First-principles data

HfCoNiSi<sub>2</sub> [I-4m2, tetragonal], under biaxial strain of -2.4% in the (001) plane, other dimensions fixed
functional: r2SCAN
⟨d<sub>NN</sub>⟩: 2.326 Å
shortest Si–neighbor distance in the first coordination shell: 2.211 Å
longest Si–X distance (X = first-shell neighbor): 2.267 Å

Mn<sub>2</sub>CoO<sub>3</sub> [P-3m1, trigonal]
functional: revPBE
net magnetization: 0.00 μ_B/atom

HfGeO<sub>4</sub> [Cmmm, orthorhombic], under biaxial strain of -2.4% in the (010) plane
functional: MACE-MPA-0 (machine-learned potential)
strain-induced change in total energy: 24.77 meV per atom
half-trace of the in-plane stress tensor (compression negative): -15.59 GPa

Si<sub>5</sub>C<sub>7</sub> [Cm, monoclinic]
functional: SevenNet-l3i5 (machine-learned potential)
softest optical mode frequency at q = 0 (negative if unstable): -129.7 cm-1

GaAlO3 [Pm-3m]
functional: PBEsol
average volume per atom: 9.6 Å³ per atom

WMoSe<sub>2</sub>Te<sub>2</sub> [P-6m2, hexagonal], under biaxial strain of +1.5% in the (0001) plane, other dimensions fixed
functional: rSCAN
calculated band gap E<sub>g</sub>: 0.21 eV

alpha-CaF<sub>2</sub>, under biaxial strain of -1% in the (001) plane
functional: PBEsol
harmonic mean of the directional hole effective masses: 1.919 m0

TaV<sub>2</sub>MoO<sub>6</sub> [R3, rhombohedral]
functional: PBE
remark: doubtful
net magnetization: 0.30 μ_B/atom

CuO [Cmce, orthorhombic]
functional: r2SCAN
remark: doubtful: it includes the strain energy of another functional's geometry
relative total energy (P4/nmm phase taken as zero): -38.35 meV per atom

Au<sub>2</sub>ZnSnSe<sub>4</sub> [I-42m, tetragonal]
functional: PBEsol
density: 7.264 g/cm^3
⟨d<sub>NN</sub>⟩: 2.512 Å

InGaO3 [R3c]
functional: GLLB-SC
remark: doubtful
harmonic mean of the directional hole effective masses: 1.780 m0

Hf<sub>2</sub>W<sub>2</sub>NbN<sub>5</sub> [Cm, monoclinic]
functional: r2SCAN
calculated band gap E<sub>g</sub>: 0.00 eV

InTe [P6<sub>3</sub>/mmc, hexagonal]
functional: PBEsol+D3(BJ)
G<sub>H</sub>: 16.16 GPa
polycrystalline Young's modulus (Hill): 41.11 GPa
elastic stiffness constant C<sub>11</sub>: 56.49 GPa
elastic stiffness constant C<sub>12</sub>: 20.08 GPa
elastic stiffness constant C<sub>13</sub>: 16.13 GPa
elastic stiffness constant C<sub>33</sub>: 53.29 GPa

TiCoCu<sub>2</sub> [Pmmm, orthorhombic], +1.5% uniaxial strain parallel to [100]
functional: PBE
longest Co–X distance (X = first-shell neighbor): 2.632 Å
average transverse strain: -0.470 %

Pt<sub>2</sub>Te<sub>3</sub> [R-3m, rhombohedral], +2.4% uniaxial strain parallel to [0001]
functional: PBE+D3(BJ)
average transverse strain: -0.494 %

CeNiSi<sub>2</sub> [Cmcm, orthorhombic], under biaxial strain of -3% in the (001) plane
functional: MACE-MPA-0 (machine-learned potential)
strain-induced change in total energy: 21.74 meV per atom
half-trace of the in-plane stress tensor (compression negative): -7.156 GPa